Simulation summary

formula, symmetry, system, theory, remark, result
rutile tin dioxide, "P4₂/mnm, no. 136", "Cr_Sn, charge +2, spin 1, about C2v symmetry, nucleus: O with 1 Cr at 1.67 Å and 2 Sn at 2.24 Å, 1.67 Å from the atom with the most spin", HSE06 hybrid DFT, -, ¹⁷O isotropic hyperfine coupling constant 5.84 MHz; anisotropic part b of the ¹⁷O hyperfine interaction (A∥ = a_iso + 2b) 2.55 MHz; oxygen-17 quadrupole coupling constant (QCC) -2.57 MHz; η_Q 0.86; spin-up minus spin-down electron count in the atom's Voronoi cell -0.101 electrons; integrated s spin density inside the atomic PAW sphere -0.002 electrons
a 4-atom Bi cluster on bare wurtzite ZnO(10-10), -, unreacted with the surface, rev-vdW-DF2, the same calculation in r2SCAN+rVV10 missed its lab check, energy of the non-flat (heaped or upright) geometry referenced to the flat-lying geometry 0.13 eV
Nd-doped antipolar orthorhombic Pbca HfO₂ with 6.25% Nd on the cation sites and 1.56% charge-compensating O vacancies on the O sites, -, "clamped to the polar phase's (111) plane at 0% biaxial strain, in its own lowest orientation, one quasi-random Hf30Nd2O63 cell", r2SCAN meta-GGA, not checked against measurements, shortest pseudocubic lattice parameter 5.036 Å; intermediate pseudocubic lattice constant 5.098 Å; largest pseudocubic lattice parameter 5.259 Å
a-In–Ga–Zn–O with cation ratio In:Ga:Zn = 3:2:1, -, "In atom (with a share of the trapped electrons; neighbours O at 2.11, 2.17, 2.20 and 2.31 Å; nearest metal Ga at 2.64 Å; 1.86 Å from the defect) at an O vacancy with one H 2.9 Å away (charge -1; as H on metal; the missing O was bonded to 1 In, 1 Ga and 2 Zn; the metals nearest to the vacant site are Ga at 1.7 Å, In at 1.9 Å, Zn at 2.2 Å, Zn at 2.3 Å and In at 3.6 Å)", LAK on r2SCAN geometries, "such values missed their lab check, which had only other elements; a learned potential made the glass; it may ionize in a larger cell; metals trap two of the electrons, and in HSE06 such forms are almost never as stable as charge +1", ¹¹⁵In nuclear quadrupole coupling constant (C_Q) -219 MHz; asymmetry parameter η of the electric field gradient tensor 0.68
monoclinic zirconia, "P2₁/c, no. 14", "(Sc_Zr–Nb_Zr) defect complex, in its lowest form at each charge", DD-r2SCAN, the supercell may bias an open shell's anisotropy; not checked against measurements, "strain derivative of the defect formation energy, dE_f/dε, for biaxial tension in the (001) plane, q = -1, E_F at the VBM 23 meV/%; dE_f/dε (uniaxial stress ∥ [100], tensile ε > 0, q = -1, E_F = E_VBM) -31 meV/%"
β-silicon nitride, -, "(Si_N–Si_N) defect complex, charge -2, on the N site with 3 Si at 1.73 to 1.74 Å", r2SCAN meta-GGA, -, "Si Bader charge (one atom, 1.3 Å from the defect center) 0.70 e; mean Bader charge per atom for 2 Si atoms lying 1.5 Å from the defect center 0.91 e; mean Bader charge per atom for 2 Si atoms lying 2.5 Å from the defect center 1.74 e; N Bader charge (one atom, 2.6 Å from the defect center) -2.33 e; mean Bader charge per atom for 2 Si atoms lying 3.2 Å from the defect center 1.72 e; mean Bader charge per atom for 2 Si atoms lying 3.4 Å from the defect center 3.06 e"
the transition state for diffusion of O into the Si-terminated ZrSi2(021) surface, -, "axes c < a < b, 1.6 O atoms/nm², between its most stable site on the surface and that up to 2.58 Å deep", rev-vdW-DF2, -, "ν_⊥(O) (lower of two modes perpendicular to the path, fixed host) 267 cm^-1; higher of the two O vibrational frequencies perpendicular to the path (host atoms fixed) 665 cm^-1"
"fourth transition state for breaking the Si-N bond of SiF₃-N(CH₃)₂ by water in aqueous solution, with SiF₃-N(CH₃)₂ as a cluster model of SiCN", -, "3 further explicit waters, in pure water, associative path; at this point: Si-N breaks and 2 H transfers", ωB97M-V/SMD//B3LYP-D4, -, Si–N(leaving group) Wiberg bond index 0.05; IAO partial charge of the central Si 2.11 e; net atomic charge of the leaving N from IAO population analysis -0.53 e
α-quartz silica, "P3₂21, no. 154", "(Sn_Si–F_O) defect complex, in its lowest form at each charge", DD-r2SCAN, not checked against measurements, "ΔV_rel (q = +1, E_F = E_V) 6.3 Å³; relaxation volume (charge state +1, electron reservoir at the CBM) 27.0 Å³; strain derivative of the defect formation energy, dE_f/dε, for biaxial tension in the (001) plane, q = +1, E_F at the VBM -27 meV/%; lowest slope of formation energy vs. tensile strain among defect orientations, uniaxial stress along [100], charge +1, Fermi level at the valence band maximum -68 meV/%; formation energy change per unit tensile strain under [100] uniaxial stress, highest value over orientations, q = +1, E_F at the valence band maximum 59 meV/%"
Al substituting for Co at the B20 CoSi(001)/N-terminated TiN(111) coincidence interface, -, "one solute atom per 1.15 nm², matched at 6:15 surface cells, rotated by 0°, TiN strained by 1.5% and -2.4%", DFT (PBEsol), "the same calculation in r2SCAN missed its lab check; an idealized interface, with no sites tried inside the TiN; the interface was relaxed in a higher electronic state", "Rice-Wang strengthening energy per solute atom (positive = strengthening, negative = embrittling), solute remaining on the CoSi surface 0.60 eV"
reaction Rh(CO)* → Rh* + CO* on Si-terminated MnP-type RhSi(011) (axes b < a < c) precovered with 2.5 Cl per nm², -, 1.58 nm² cell, RPBE//rev-vdW-DF2, this method puts whole depositions too far uphill, Δ_rE for separately adsorbed species 0.84 eV
hexagonal boron nitride, -, "(Hᵢ–C_B) defect complex, at the measured lattice, charge 0", r2SCAN meta-GGA, -, "mean Bader charge per atom for 3 N atoms lying 1.7 Å from the defect center -1.84 e; mean Bader charge per atom for 2 B atoms lying 2.6 Å from the defect center 2.22 e; mean Bader charge per atom for 4 B atoms lying 2.7 Å from the defect center 2.22 e; N Bader charge (one atom, 2.7 Å from the defect center) -2.21 e; mean Bader charge per atom for 3 B atoms lying 3.0 Å from the defect center 2.22 e; N Bader charge (one atom, 3.0 Å from the defect center) -2.22 e"